DFT results

MgIrTlH₆ (P312) / HSE06 / calculated smallest valence-to-conduction band separation at the same k-point: 3.44 eV / calculated SOC-corrected band gap: 2.18 eV / calculated spin-orbit-corrected direct band-gap energy: 2.91 eV
BaZnCoF6 (C2/c) / HSE06 / calculated smallest valence-to-conduction band separation at the same k-point: 5.11 eV
Sr₂PdGa₃Ge₄ (P-4m2) / r²SCAN / C_abs/V of a small sphere in water (400–700 nm): 15 μm²/μm³ / C_abs/V of a small sphere in water (700–1350 nm): 4.7 μm²/μm³
V₅Ir (Cmmm) / r²SCAN / enthalpy of formation: -0.35 eV/atom